DFT-PBEsol run on orthorhombic As2CsMg3PZn (Pmm2, orthorhombic), (010) in-plane biaxial strain of -1% finished: calculated E_gap = 0.8 eV
DFT-HSE06 run on tetragonal Ca2OPo (P4/nmm, tetragonal) finished: calculated E_gap = 2.6 eV
DFT-HSE06 run on cubic Cu3Ge4O12Sr (Im-3, cubic), constrained to the SrCu3Sn4O12 lattice finished: calculated E_gap = 1.9 eV
DFT-HSE06 run on orthorhombic AsIn4N2P (Pmm2, orthorhombic), at a pressure of 4.5 GPa finished: calculated E_gap = 0.0 eV
DFT-HSE06 run on cubic Li2RhGa intermetallic (F-43m, cubic), (001) in-plane biaxial strain of +1.2% finished: calculated E_gap = 0.0 eV
DFT-HSE06 run on orthorhombic NbWCoCu intermetallic (Pmm2, orthorhombic), constrained to the NbWIrCu lattice finished: calculated E_gap = 0.0 eV
HSE12 run on trigonal Al4Ga2N5P (P3m1, trigonal) finished: calculated E_gap = 0.0 eV
rSCAN run on tetragonal LiNaRaSe4Sn (I-4, tetragonal) finished: calculated E_gap = 2.4 eV
HISS run on hexagonal Mg6AgGa2 intermetallic (P-62m, hexagonal) finished: calculated E_gap = 0.0 eV
r²SCAN+D3(BJ) run on monoclinic niobium vanadium selenide (Nb3VSe10) (Pm, monoclinic), (001) in-plane biaxial strain of +2% (remark: doubtful: the gap is so narrow that the bands may be crossed or inverted) finished: calculated E_gap = 0.1 eV
B3LYP run on pyrochlore Sc2Si2O7 (Fd-3m) finished: calculated E_gap = 5.9 eV
DFT-HSE06 run on cubic Cu3Mg intermetallic (Pm-3m, cubic), constrained to the Cu3Ag lattice finished: calculated E_gap = 0.0 eV
TPSS run on wolframite-type indium tantalate, strained +0.75% in shear between [100] and [010] finished: calculated E_gap = 3.8 eV
AM05 run on MnAu5Al (P4/mmm) finished: calculated E_gap = 0.0 eV
HSE12 run on tetragonal uranium tungsten nitride (UWN4) (P4/mmm, tetragonal), (001) in-plane biaxial strain of +1% finished: calculated E_gap = 0.0 eV
DFT-r2SCAN run on tetragonal beryllium zinc oxide (BeZnO2) (I-42d, tetragonal) finished: calculated E_gap = 3.4 eV